crystal & case & method & remark & result \\
\hline
amorphous indium-zinc oxide (1:2 In:Zn) & In atom (with a share of the trapped electrons; neighbours O at 2.17, 2.19, 2.28, 2.28 and 2.41 Å; nearest metal Zn at 2.83 Å; 2.04 Å from the defect) at an O vacancy (charge 0; the missing O was bonded to 2 In and 3 Zn; nearest metals Zn at 2.0 Å, In at 2.0 Å, Zn at 2.1 Å, In at 2.2 Å and Zn at 2.5 Å) & LAK on r²SCAN geometries & such values missed their lab check, which had only other elements; a learned potential made the glass; it may ionize in a larger cell & C_Q(¹¹⁵In) -210 MHz; quadrupolar asymmetry 0.74 \\
amorphous Al2O3 on amorphous InGaZnO4 & Ga vacancy with added 2 H (charge -1; 2.0 Å into the amorphous InGaZnO4 from the interface; nearest its centre are H at 1.0 Å, H at 1.1 Å and O at 1.6 Å) in a stack & PBEsol on HSE06 geometries & atoms' shifts narrowly missed their lab check; one small model of the interface; includes a wider rearrangement of the stack; a lower structure may be missing & defect-induced O 1s BE shift in the initial-state approximation (one atom, 2.9 Å from the defect center) -0.46 eV; defect-induced Ga 2p BE shift in the initial-state approximation (one atom, 3.0 Å from the defect center) 0.06 eV; defect-induced Al 2p BE shift in the initial-state approximation (one atom, 3.1 Å from the defect center) 0.22 eV; defect-induced Ga 2p BE shift in the initial-state approximation (one atom, 3.1 Å from the defect center) -0.32 eV; defect-induced Zn 2p BE shift in the initial-state approximation (one atom, 3.2 Å from the defect center) -0.53 eV; defect-induced In 3d BE shift in the initial-state approximation (one atom, 3.3 Å from the defect center) -0.35 eV \\
amorphous Al2O3 with 7.2 OH groups/nm² & C atom (bonded to 2 H, C and Si) of intact adsorbed Si(nPr)Cl3, coverage 0.90 per nm² & r²SCAN on r²SCAN+rVV10 geometries & one small patch, and a learned potential made the glass; the surface is metastable, as it has a lower form; at best metastable, as a reacted form is lower; a bond of the surface opens & atoms-in-molecules (AIM) charge on C in the ground state -0.70 e; C Bader charge (core-hole state, incl. hole charge) -1.39 e; increase in the adsorbate's Bader electron population with the core hole (an overestimate of the charge transfer) 0.09 \\
Rh_6/β-Si3N4(10-10), NH2 density 4.5 nm⁻², NH density 4.5 nm⁻² & unreacted with the surface & HSE06+D3(BJ)//r²SCAN+rVV10 & the same calculation in r2SCAN+rVV10 missed its lab check; an atom lies within the surface; a lower flat form between the capping groups may have been missed & energy of the heaped or upright form less the flat-lying form -2.57 eV \\